crystal & system & theory & remark & result \\
\hline
gaseous ZnClBr & - & PBE0-D3(BJ) & - & dipole moment μ 0.35 D; energy of the highest-lying occupied molecular orbital -8.74 eV; calculated E$_{gap}$ (HOMO-LUMO) 6.99 eV; ZPE 5.7 kJ/mol; entropy at 298 K and standard pressure 290 J/(mol K); harmonic vibrational frequency of the most intense IR band 480 1/cm \\
gaseous Pd(EtCp)2 & - & PBE0-D3(BJ) & a ground state's spin is unsure & dipole moment μ 0.58 D; energy of the highest-lying occupied molecular orbital -4.48 eV; calculated E$_{gap}$ (HOMO-LUMO) 2.76 eV; ZPE 730.2 kJ/mol; entropy at 298 K and standard pressure 548 J/(mol K); harmonic vibrational frequency of the most intense IR band 3127 1/cm \\
gaseous cyclo[CH2SiH2CH2SiH2] & - & ωB97X-D3(BJ) & - & molecular dipole moment 0.40 D \\
gaseous ZnMe(dmp) & dmp: 3-dimethylaminopropyl & PBE0-D3(BJ) & - & dipole moment μ 2.69 D; energy of the highest-lying occupied molecular orbital -6.25 eV; calculated E$_{gap}$ (HOMO-LUMO) 5.94 eV; ZPE 531.9 kJ/mol; entropy at 298 K and standard pressure 438 J/(mol K); harmonic vibrational frequency of the most intense IR band 2985 1/cm \\
single gas-phase pair of neutral Ga and Y atoms & μ < 0 if Y is δ−, lowest-energy electronic solution found & scalar-relativistic r2SCAN & - & dipole at 1.3 Å internuclear separation 6.58 D; dipole at 1.4 Å internuclear separation 6.60 D; dipole at 1.5 Å internuclear separation 6.62 D; dipole at 1.6 Å internuclear separation 6.66 D; dipole at 1.8 Å internuclear separation 6.80 D; dipole at 2 Å internuclear separation 2.02 D \\
gaseous [GaCl2(OAc)]2 & - & PBE0-D3(BJ) & - & dipole moment μ 0.02 D; energy of the highest-lying occupied molecular orbital -9.04 eV; calculated E$_{gap}$ (HOMO-LUMO) 7.24 eV; ZPE 291.4 kJ/mol; entropy at 298 K and standard pressure 601 J/(mol K); harmonic vibrational frequency of the most intense IR band 1638 1/cm \\
single gas-phase pair of neutral He and Cl atoms & μ < 0 if Cl is δ−, lowest-energy electronic solution found & scalar-relativistic r2SCAN & - & dipole at 2 Å internuclear separation -0.37 D; dipole at 2.2 Å internuclear separation -0.23 D; dipole at 2.4 Å internuclear separation -0.14 D; dipole at 2.6 Å internuclear separation -0.09 D \\
gaseous W(CO)5(CNMe) & CNMe: methyl isocyanide & PBE0-D3(BJ) & - & dipole moment μ 6.25 D; energy of the highest-lying occupied molecular orbital -6.42 eV; calculated E$_{gap}$ (HOMO-LUMO) 5.02 eV; ZPE 234.5 kJ/mol; entropy at 298 K and standard pressure 533 J/(mol K); harmonic vibrational frequency of the most intense IR band 2067 1/cm \\